* Th2NAsO [P3m1], neutral Th vacancy (next to 3 N and 1 O), 30-atom cell, from the pure elements: r²SCAN energy of formation 10.92 eV